DFT results

[HISS] N occupying the oxygen site in underdense a-InGaZnO4 (ρ = 5.24 g cm⁻³), oxygen position formerly bound to gallium (1.82 Å), zinc (1.90 Å) and indium (2.11 Å) (remark: a learned potential made the glass; not checked against measurements, and a related check on crystals missed; one site in one model; includes a lasting rearrangement of the glass): charge-state transition level (+/-) under the CBM = 1.61 eV, charge-state transition level (+/-) referenced to the VBM = 1.94 eV